DFT results

[r²SCAN] SnGe2O6 (P-31m): single-crystal elastic constant C33 = 333.1 GPa, single-crystal elastic constant C44 = 140.5 GPa, VRH Poisson's ratio = 0.266, polycrystalline longitudinal elastic wave velocity vl = 7.853 km/s, polycrystalline transverse sound velocity = 4.437 km/s, Debye characteristic temperature from elastic data = 678.4 K
[DFT-LDA] C5FeO5 (C2/c), -1% biaxial strain in the (001) plane (remark: doubtful): harmonic mean of the directional hole effective masses = 6.223 m_e
[GGA-PBEsol] Rb2I3Br (C2/m): CBM effective mass = 0.70 m_e
[HSE] MgSc2Fe (P4/mmm), -1% biaxial strain in the (001) plane: lowest Γ-point phonon frequency excluding acoustic modes (imaginary reported as negative) = 163.8 cm^-1
[HSE] trigonal InNi2AuSb (P3m1): computed band gap = 0.00 eV
[SevenNet-0 (machine-learned potential)] Zn2HfSe4 (I-42m): cell volume per atom = 27.1 Å³/atom
[DFT-LDA] trigonal Ge2PbS3 (P-3m1): ΔHf = -0.50 eV per atom
[SevenNet-l3i5 (machine-learned potential)] Ti2Ni7 (C2/m): K0 = 198 GPa
[HSE] orthorhombic PtTaGe (Pnma): density of states within about 0.4 eV of the Fermi energy = 0.392 states/eV per atom
[r²SCAN] monoclinic PbZr2KO6 (C2/c): density of states within about 0.4 eV of the Fermi energy = 0.216 states/eV per atom
[BEEF-vdW] monoclinic NiSi2P3 (Cc): ΔHf = -0.24 eV per atom
[TM] Au2CoSn (P4/mmm) (remark: doubtful: it relaxed to a cell whose proportions differ from the given one's by over 8%): density of states within about 0.2 eV of the Fermi energy = 0.604 states/eV per atom, average Fermi velocity = 5.118 10⁵ m/s, spin polarization near the Fermi level = -51.15 %, highest spin magnetic moment among all atomic sites = 1.853 μB